Calculated properties

DFT (r2SCAN) gives Cu-site Pt in theta-CuGa2 (sublattice concentration 1/8) an average DOS within approximately ±0.4 eV of the Fermi level of 0.237 states/eV per atom.
DFT-PBE gives YAg4In (F-43m) an average DOS within approximately ±0.4 eV of the Fermi level of 0.140 states/eV per atom.